Calculated properties

| Formula | Symmetry | Case | Method | Formation energy [eV per atom] | experiment |
|---|---|---|---|---|---|
| Ca₂MnAlO₅ | Ima2 | - | r2SCAN+U | -3.02 | - |
| NaBeBN₂ | Pbcm | - | DFT-r2SCAN | -1.04 | - |
| SrHgSiSe₄ | Ama2 | - | r2SCAN+rVV10 | -1.00 | - |
| Cs₂FeO₄ | P2₁/m | - | DFT-PBE | -1.48 | - |
| NaNiHF₂ | P4/mmm | - | r2SCAN+rVV10 | -1.73 | - |
| Sr2(BH4)3Br | Cmcm | - | DFT-r2SCAN | -0.59 | - |
| Na3NiO3 | C2/m | - | DFT-r2SCAN | -1.35 | - |
| Cr₂S₃ | R3 | - | DFT-r2SCAN | -0.98 | Cr2S3 (phase not stated): formation enthalpy = -432.3 kJ/mol (298.15 K) |
| Sr₂NbMoO₆ | P1̄ | - | DFT-r2SCAN | -2.92 | - |
| PrCoGe | P4/nmm | - | DFT-r2SCAN | -0.58 | - |
| Li₂Mg(CO₃)₂ | C2/m | - | r2SCAN+rVV10 | -2.10 | - |
| CaNi₂As₂ | I4/mmm | - | DFT-r2SCAN | -0.72 | - |
| Li2AuSb | F-43m | - | DFT-PBE | -0.54 | - |
| TiVF₆ | P312 | - | r2SCAN+U | -3.43 | - |
| KTlO | C2/m | - | DFT-r2SCAN | -1.10 | - |
| IrPt₂B₂H | P6₃/mmc | non-spin-polarized | DFT-r2SCAN | 0.16 | - |
| CaHo₅IO₁₂ | P1 | - | DFT-PBE | -2.82 | - |
| Rb2NiFeCl6 | P4/mmm | - | r2SCAN+U+rVV10 | -1.60 | - |
| Ruddlesden-Popper K₃Ni₂F₇ | - | - | r2SCAN+U | -2.73 | - |
| NdNiSb | P63/mmc | - | DFT-PBE | -0.82 | - |
| ordered In₀.₅Ga₀.₅S | I4/mcm | - | r2SCAN+rVV10 | -0.65 | - |
| Rb₅K₂Pb₈ | R3̄m | - | DFT-r2SCAN | -0.31 | - |
| TlF | P63/mmc | - | DFT-PBE | -1.66 | TlF (Pbcm): formation enthalpy = -325 kJ/mol (298 K) |
| CaAu₂ | Fddd | non-spin-polarized | DFT-r2SCAN | -0.66 | - |
| Rb₃CdF₅ | P4/mmm | - | DFT-r2SCAN | -2.77 | - |
| IrB₂ | Fm3̄m | - | DFT-r2SCAN | 0.47 | - |
| Sb₂O₃ | C2/c | - | DFT-r2SCAN | -1.39 | Sb4O6 (solid I): formation enthalpy = -1417.1 kJ/mol (298 K) |
| Be₂CO₄ | I4̄2d | - | DFT-PBE | -1.89 | - |
| RbSrCd₄ | Pmma | - | DFT-r2SCAN | -0.19 | - |
| Mg(SO₃F)₂·2H₂O | P1̄ | - | HSE06+D3 | -1.64 | - |
| Ni6Ga2Si | P-62m | - | DFT-PBE | -0.39 | - |
| VMnB₈ | P2₁2₁2 | - | DFT-PBE | -0.32 | - |